Task: estimate the r2SCAN+rVV10 result for polar orthorhombic (Pca21) HfO₂ with Cd on 3.12% of the cation sites and compensating vacancies on 1.56% of the O sites (zero stress, single Hf₃₁CdO₆₃ SQS, single domain, axis 1 ∥ long axis, axis 3 ∥ P (fluorite reference)) (remark: not checked against measurements).
Answer: piezoelectric constant d33 -1.8 pm/V, piezoelectric constant d31 -2.1 pm/V, piezoelectric constant d32 -2.2 pm/V, piezoelectric constant d15 -2.0 pm/V, piezoelectric constant d24 6.4 pm/V and piezoelectric constant d33,f of a clamped film (along c) -3.18 pm/V

Q: What does scalar-relativistic ωB97M-V give for the Os + Os system (two neutral atoms in free space) (lowest state found, referenced to the free atoms) (remark: not checked against measurements; lacks spin-orbit coupling, which matters here)?
A: The interaction energy (1.1 Å apart) is 175.2 eV, the interaction energy (1.2 Å apart) is 104.8 eV, the interaction energy (1.3 Å apart) is 61.65 eV, the interaction energy (1.4 Å apart) is 35.02 eV, the interaction energy (1.5 Å apart) is 18.84 eV and the interaction energy (1.6 Å apart) is 9.147 eV.

Q: What does binary-encounter-Bethe (BEB) theory on Hartree-Fock orbitals with an ωB97M-V threshold give for gaseous SnCl2(OH) (name: dichloro(hydroxo)tin) (remark: not checked against measurements)?
A: The total electron-impact ionization cross section at 70 eV is 11.0 Å², the total electron-impact ionization cross section at 100 eV is 10.7 Å², the total electron-impact ionization cross section at 200 eV is 8.38 Å², the total electron-impact ionization cross section at 500 eV is 4.86 Å² and the total electron-impact ionization cross section at 1000 eV is 2.93 Å².

Q: What does rev-vdW-DF2 give for a vacancy of Hf in free-standing monolayer 1T-HfSe2?
A: The most stable charge with Fermi level in mid gap is 0.00 e.

Task: estimate the transition-state theory on ωB97M(2)//PBE0-D3(BJ) result for the gas-phase reaction AsCl3 + HF → AsFCl2 + HCl (remark: not checked against measurements; the barrier from the reactants' complex may be much higher).
Answer: log10 of the rate per molecule in s⁻¹ under 100 Pa of the co-reactant (200 °C) -8.8, log10 of the rate per molecule in s⁻¹ under 100 Pa of the co-reactant (300 °C) -6.7 and log10 of the rate per molecule in s⁻¹ under 100 Pa of the co-reactant (400 °C) -5.2

Q: What does r2SCAN give for extra O atom at an interstitial site near the amorphous HfO₂/amorphous InGaZnO₄ interface (1.8 Å into the amorphous HfO2 from interface 1, bonded to 3 Hf at charge +2, bonded to 1 Ga + 2 Hf + 1 In at charge -2) (remark: one site in one model; one charge is only metastable; the defect moves or rebonds away from this site; the same calculation in HSE06 missed its lab check)?
A: The transition level above valence band of amorphous InGaZnO4 (0/-1) is 1.89 eV.

Q: What does r2SCAN+rVV10 with HSE06 band edges give for oxygen in an interstitial position in orthorhombic GeSe (growth conditions chosen to minimise the dopant's formation energy, O chemical potential -2.85 eV referenced to the element) (remark: a lower state may be missing; not checked against measurements)?
A: The formation energy with Fermi level at valence band top (charge 0) is 1.40 eV, the formation energy with Fermi level at valence band top (charge -1) is 2.65 eV, the formation energy with Fermi level at valence band top (charge -2) is 3.33 eV and the formation energy with Fermi level in mid gap is 1.40 eV.

Q: What does r2SCAN give for an In atom (bonded to 6 O; 3.28 Å from the defect) at interstitial H (charge -1; as H on metal; nearest metals Ga at 1.7 Å, In at 2.0 Å, Ga at 2.7 Å, In at 3.3 Å and In at 3.3 Å) in indium gallium oxide (amorphous, 1 In per 1 Ga) (remark: not checked against measurements; a learned potential made the glass; usually not the lowest form at this charge; without the cell's charged background, about 0.2 eV higher per unit of positive charge; with the core hole its sign may differ)?
A: The initial-state In 1s binding-energy shift (relative to its element's mean in the defect-free film) is -0.27 eV and the initial-state In 1s binding-energy shift (relative to the same atom without the defect) is -0.13 eV.

Task: estimate the optB88-vdW//rev-vdW-DF2 result for CH* + O* → OH* + C* on the W(110) surface (remark: not checked against measurements).
Answer: reaction energy (each species adsorbed separately) 1.44 eV

Task: estimate the ωB97M-V//ωB97X-D3(BJ) result for SnH₂⁻ formation from gaseous SnH₂(C₂H₄) by electron-induced dipolar dissociation with loss of C₂H₄⁺ (remark: not checked against measurements).
Answer: thermochemical threshold energy at 0 K 9.61 eV

Task: estimate the r2SCAN + one-dimensional multiphonon theory with HSE06 coupling result for mercury on the zirconium site in m-O₂Zr (spin-polarized, total moment 1 μB at charge state -3 and 0 μB at charge state -4) (remark: one charge is never the lowest (negative U); it has rearranged away from the named sites; the host also self-traps holes; other routes probably dominate; such values missed their lab check badly, and real capture can be far faster).
Answer: direct multiphonon capture cross-section at 300 K (hole capture at charge -4) 2.1e-21 cm²

Task: estimate the dielectric-dependent range-separated hybrid r2SCAN result for a vacancy on an inner site of S in free-standing monolayer TiS3 (remark: a charge is only barely stable).
Answer: most stable charge with Fermi level in mid gap 1 e, highest stable charge 2 e and lowest stable charge 0.00 e